First-principles data

compound, functional, areal energy density of the interface [J m-2]
ditantalum silicide/InGaP2 (001) stack, r2SCAN, 0.87
titanium monosilicide/diamond (100) stack, r2SCAN, 2.94
lanthanum monotelluride/silicon (100) stack, r2SCAN, 0.72
MoNi4/gallium nitride (000-1) stack, r2SCAN, 2.14
CaAg/zinc selenide (001) stack, r2SCAN, -1.99
Rh3Se8/zinc oxide (000-1) stack, r2SCAN, 1.16
AuZn on Si(111), r2SCAN, 0.61
TiCr2/gallium nitride (000-1) stack, r2SCAN, 0.19
Y on Si(001), r2SCAN, -2.05
RhSn/silicon (100) stack, r2SCAN, 0.40
Ir on GaAs(001), r2SCAN, 1.18
molybdenum/AlGaN2 (0001) stack, r2SCAN, 2.10